{"formula": "Gd4LuSc3O12", "sg": "P-1", "xc": "r²SCAN", "density [g cm⁻³]": 6.70, "energy above the convex hull of competing phases [meV per atom]": 50, "cohesive energy [eV per atom]": 7.08}
{"formula": "Be3SeS2", "sg": "Cc", "case": "hydrogen in an interstitial position", "xc": "r2SCAN, against HSE06's band edges", "position of the defect's donor level below E_CBM [eV]": 1.76, "EA − EV [eV]": 2.02, "energy separation between the deepest defect level and the nearest band edge [eV]": 1.76, "formation energy of interstitial H⁺ with the Fermi level at the valence band maximum [eV]": 0.76}